r²SCAN+rVV10 predicts that the band of the Si-H stretch of SiH bonded to Ge and two Si (one mode per cell) at the reacting site before the step Cl* + H* → HCl(g) (at two bonded surface atoms (Ge-Cl and Ge-H)) on Si(110) with adsorbed H covering the rest of the surface (1.3 nm² cell) has a harmonic vibrational wavenumber ν̃ of 2161 1/cm, an anharmonic wavenumber estimated from a Morse potential of 2083 1/cm and a harmonic freq. (deuterated, H → D) of 1555 1/cm.